B4OsPu(010) surface (Cmmm), t_film = 4.7 Å by DFT-PBEsol (remark: not the ground state) → mean nearest-neighbour distance 1.992 angstrom, film thickness t from the outermost nuclear positions 3.692 angstrom, shortest interatomic distance 1.756 angstrom
Ti4RuFe3 (P4/mmm), (110) surface, 10.4 Å film by DFT (r2SCAN) → mean nearest-neighbour distance 2.490 angstrom, film thickness t from the outermost nuclear positions 8.530 angstrom, shortest interatomic distance 2.352 angstrom
MgO5TiZr(001) surface (C2/m), t_film = 10.2 Å by DFT (r2SCAN) → mean nearest-neighbour distance 1.921 angstrom, film thickness t from the outermost nuclear positions 9.426 angstrom, shortest interatomic distance 1.842 angstrom
GaInZn, (001) slab, thickness t ≈ 12 Å (ordered-cell indices), Al substitution at the outermost Ga sites by DFT-PBEsol → mean nearest-neighbour distance 2.673 angstrom, distance between the outermost atomic planes 10.04 angstrom, first-neighbor distance from a substitutional site to the film's host atoms 2.563 angstrom
AlIn6Mg5(001) surface (Immm), t_film = 6.8 Å by DFT (r2SCAN) → mean nearest-neighbour distance 3.108 angstrom, film thickness t from the outermost nuclear positions 4.638 angstrom, shortest interatomic distance 3.066 angstrom
NiY3(110) surface (Pnma), t_film = 8.3 Å by DFT-PBEsol → mean nearest-neighbour distance 2.625 angstrom, film thickness t from the outermost nuclear positions 6.651 angstrom, shortest interatomic distance 2.523 angstrom
InNiRuZr(110) surface (F-43m), t_film = 6.7 Å by DFT (r2SCAN) → mean nearest-neighbour distance 2.649 angstrom, film thickness t from the outermost nuclear positions 4.934 angstrom, shortest interatomic distance 2.576 angstrom
Ga2Ru2Sc(100) surface (P4/mbm), t_film = 14.1 Å by DFT (r2SCAN) → mean nearest-neighbour distance 2.565 angstrom, film thickness t from the outermost nuclear positions 12.89 angstrom, shortest interatomic distance 2.479 angstrom
RbIF (I4/mmm), (101) surface, 8.1 Å film by DFT (r2SCAN) → mean nearest-neighbour distance 2.577 angstrom, film thickness t from the outermost nuclear positions 6.011 angstrom, shortest interatomic distance 2.320 angstrom
Ag3Mg3Zn2(100) surface (Immm), t_film = 8.3 Å by DFT (r2SCAN) → mean nearest-neighbour distance 2.684 angstrom, film thickness t from the outermost nuclear positions 6.962 angstrom, shortest interatomic distance 2.596 angstrom
L12 titanium trialuminide(111) surface, t_film = 9.1 Å by DFT (r2SCAN) → mean nearest-neighbour distance 2.726 angstrom, film thickness t from the outermost nuclear positions 7.198 angstrom, shortest interatomic distance 2.676 angstrom
LaPdPb (P-62m), (10-10) surface, 13.4 Å film by DFT (r2SCAN) → mean nearest-neighbour distance 2.961 angstrom, film thickness t from the outermost nuclear positions 11.90 angstrom, shortest interatomic distance 2.872 angstrom
Al2NiTi(110) surface (P4/mmm), t_film = 10.0 Å by DFT-PBEsol → mean nearest-neighbour distance 2.511 angstrom, film thickness t from the outermost nuclear positions 8.070 angstrom, shortest interatomic distance 2.382 angstrom
GaGe2Ir(110) surface (Cmcm), t_film = 3.6 Å by DFT (r2SCAN) → mean nearest-neighbour distance 2.457 angstrom, film thickness t from the outermost nuclear positions 3.417 angstrom, shortest interatomic distance 2.446 angstrom
As4Sc5Se(110) surface (I4/m), t_film = 18.1 Å by DFT (r2SCAN) → mean nearest-neighbour distance 2.646 angstrom, film thickness t from the outermost nuclear positions 17.33 angstrom, shortest interatomic distance 2.518 angstrom
AsBi3Te3(010) surface (P2_1/m), t_film = 8.6 Å by DFT-PBEsol → mean nearest-neighbour distance 2.851 angstrom, film thickness t from the outermost nuclear positions 7.248 angstrom, shortest interatomic distance 2.752 angstrom
Cu8In (I4/mmm), (110) surface, 11.0 Å film by DFT (r2SCAN) → mean nearest-neighbour distance 2.511 angstrom, film thickness t from the outermost nuclear positions 9.239 angstrom, shortest interatomic distance 2.472 angstrom
Pt4Ag (C2/m), (001) surface, 6.0 Å film by DFT (r2SCAN) → mean nearest-neighbour distance 2.596 angstrom, film thickness t from the outermost nuclear positions 4.643 angstrom, shortest interatomic distance 2.553 angstrom
Al4CoRhRu2(11-20) surface (R3m), t_film = 6.2 Å by DFT-PBEsol → mean nearest-neighbour distance 2.503 angstrom, film thickness t from the outermost nuclear positions 4.204 angstrom, shortest interatomic distance 2.441 angstrom
CHf4N(100) surface (I4_1md), t_film = 3.8 Å by DFT (r2SCAN) → mean nearest-neighbour distance 2.185 angstrom, film thickness t from the outermost nuclear positions 2.877 angstrom, shortest interatomic distance 2.143 angstrom
MnTa2W, (100) slab, film thickness ~9 Å, {110}-oriented with respect to the parent cubic axes, Cu in place of the outermost Mn by DFT-PBEsol → mean nearest-neighbour distance 2.647 angstrom, distance between the outermost atomic planes 6.750 angstrom, first-neighbor distance from a substitutional site to the film's host atoms 2.658 angstrom
InGa3, (100) film, about 8 Å thick ({110} on the underlying tetragonal axes), with Pd for the outermost Ga by DFT-PBEsol → mean nearest-neighbour distance 2.670 angstrom, distance between the outermost atomic planes 7.534 angstrom, first-neighbor distance from a substitutional site to the film's host atoms 2.546 angstrom
FeGe2 (I4/mcm), (100) surface, 8.7 Å film by DFT (r2SCAN) → mean nearest-neighbour distance 2.449 angstrom, film thickness t from the outermost nuclear positions 7.873 angstrom, shortest interatomic distance 2.431 angstrom
Mn2S4Ti(010) surface (Cm), t_film = 8.0 Å by DFT-PBEsol (remark: doubtful) → mean nearest-neighbour distance 2.243 angstrom, film thickness t from the outermost nuclear positions 7.544 angstrom, shortest interatomic distance 2.131 angstrom
Ag3AlZn3(0001) surface (P6_3/m), t_film = 6.7 Å by DFT (r2SCAN) → mean nearest-neighbour distance 2.752 angstrom, film thickness t from the outermost nuclear positions 4.725 angstrom, shortest interatomic distance 2.722 angstrom
Ba2PdSr(010) surface (Immm), t_film = 6.1 Å by DFT (r2SCAN) → mean nearest-neighbour distance 3.021 angstrom, film thickness t from the outermost nuclear positions 3.179 angstrom, shortest interatomic distance 2.909 angstrom
AsAuLa, (11-20) slab, thickness t ≈ 9 Å (ordered-cell indices), Ag substitution at the outermost Au sites by DFT-PBEsol → mean nearest-neighbour distance 2.732 angstrom, distance between the outermost atomic planes 7.184 angstrom, first-neighbor distance from a substitutional site to the film's host atoms 2.632 angstrom
Zr2CrZn (P4/mmm), (110) surface, 11.5 Å film by DFT (r2SCAN) → mean nearest-neighbour distance 2.788 angstrom, film thickness t from the outermost nuclear positions 9.522 angstrom, shortest interatomic distance 2.708 angstrom
Ca3Se4Sn, (110) slab, film thickness ~12 Å, {100}-oriented with respect to the parent cubic axes, Cd in place of the outermost Ca by DFT-PBEsol → mean nearest-neighbour distance 2.782 angstrom, distance between the outermost atomic planes 8.961 angstrom, first-neighbor distance from a substitutional site to the film's host atoms 2.719 angstrom
S3SeTaW (Pm), two-dimensional crystal, layer count 3 by r²SCAN+D3(BJ) → mean nearest-neighbour distance 2.439 angstrom, distance between the outermost atomic planes 15.64 angstrom, average interlayer distance d 6.191 angstrom
Hg2S3TeZn2(11-20) surface (P3m1), t_film = 10.1 Å by DFT (r2SCAN) → mean nearest-neighbour distance 2.411 angstrom, film thickness t from the outermost nuclear positions 9.707 angstrom, shortest interatomic distance 2.252 angstrom
Co3Ni2O8(100) surface (C2/m), t_film = 13.3 Å by DFT (r2SCAN) → mean nearest-neighbour distance 1.837 angstrom, film thickness t from the outermost nuclear positions 12.07 angstrom, shortest interatomic distance 1.795 angstrom